La3Co2Ga4 [C2/m] by r2SCAN -> compression modulus 63 GPa
Mo1 Ti4 [I4/m, #87] by r2SCAN -> compression modulus 121 GPa
Co4 Fe1 Zn2 [Cmmm, #65] by r2SCAN -> shortest Co–Co bond length 2.39 angstrom, shortest Fe–Co distance 2.45 angstrom, shortest Co–Zn distance 2.53 angstrom
C10H12Cl2O4 [P21/c, #14] by r2SCAN+rVV10 -> V_zz(Cl) 33.7 ×10²¹ V/m², Cl-site field-gradient asymmetry parameter 0.01, size of the Cl NMR quadrupolar coupling C_Q 66.6 MHz, highest Cl NQR frequency 33.3 MHz
Pt2Cm2O7 [Fd-3m, #227] by r2SCAN -> largest on-site spin moment (sphere-integrated) 6.27 Bohr magnetons, average spin splitting in the highest 1 eV of occupied states 0.061 eV, splitting between spin-up and spin-down bands averaged over the bottom 1 eV of empty states 0.031 eV, relative energy of the lowest-lying non-altermagnetic spin structure (lowest altermagnet taken as zero) 0.0 meV per magnetic atom
PrRhGe3 [I4mm] by r2SCAN -> mean Bader basin volume V_Bader of Pr 20.8 Å^3, mean Bader basin volume V_Bader of Rh 20.4 Å^3, mean Bader basin volume V_Bader of Ge 19.0 Å^3
Ba5 Sr3 [Cmmm, #65] by r2SCAN -> volumetric mass density 3.11 g cm⁻³
P3 Sr1 [C2/m, #12] by r2SCAN -> elastic modulus c44 32.8 GPa, elastic modulus c55 23.8 GPa, elastic modulus c66 25.7 GPa, elastic modulus c15 7.4 GPa, elastic modulus c25 8.6 GPa, elastic modulus c35 -1.3 GPa
Ir1 O4 Pb1 Tl1 [Imma, #74] by r2SCAN -> ε_2 at 0.5 eV excluding the intraband (Drude) term 36, ε_2 at 0.75 eV excluding the intraband (Drude) term 19, ε_2 at 1 eV excluding the intraband (Drude) term 21, ε_2 at 1.25 eV excluding the intraband (Drude) term 13, ε_2 at 1.5 eV excluding the intraband (Drude) term 4.4, ε_2 at 2 eV excluding the intraband (Drude) term 2.5
KSn5Br11 [C2/m] by r2SCAN+rVV10 -> cell volume per atom 33 A^3/atom
Ca2MgPd3Al4 [P-4m2] by r2SCAN -> ρλ figure of merit along the worst transport axis 27.0 ×10⁻¹⁶ Ω m²
Ru1 Zn2 Zr3 [P-3m1, #164] by r2SCAN -> enthalpy of formation -0.4 eV/atom
As1 Ir1 Se1 [Pca21, #29], 193Ir Mössbauer spectrum by r2SCAN -> isomer shift at Ir nuclei with respect to a metallic Ir absorber -0.46 mm/s
As2 Bi1 S3 Sc6 [C2/m, #12] by r2SCAN -> mean Bader basin volume V_Bader of Sc 11.2 Å^3, mean Bader basin volume V_Bader of Bi 34.9 Å^3, mean Bader basin volume V_Bader of As 29.8 Å^3, mean Bader basin volume V_Bader of S 26.6 Å^3
Al3 Au1 Ca3 Si2 [P-62m, #189] by r2SCAN -> V_zz(Ca) -0.66 ×10²¹ V/m², Ca-site field-gradient asymmetry parameter 0.14, size of the Ca NMR quadrupolar coupling C_Q 0.651 MHz, highest Ca NQR frequency 0.139 MHz, V_zz(Al) -1.20 ×10²¹ V/m², Al-site field-gradient asymmetry parameter 0.45
C3 Fe3 Mn4 Sc2 [C2/c, #15] by r2SCAN -> occupation n_2p per C atom 3.4, occupied C 2p band centre relative to E_F -4.42 eV